{"compound": "(110) TiVFe2 surface", "space_group": "P4/mmm", "system": "8.1 Å film", "method": "DFT (PBEsol)", "remark": "doubtful", "work function [eV]": 4.52}
{"compound": "rock-salt ThN", "space_group": "Fm-3m", "system": "Cl substituting for N, 1 in 16", "method": "DFT (PBEsol)", "remark": "doubtful", "substitution energy [eV]": 1.36}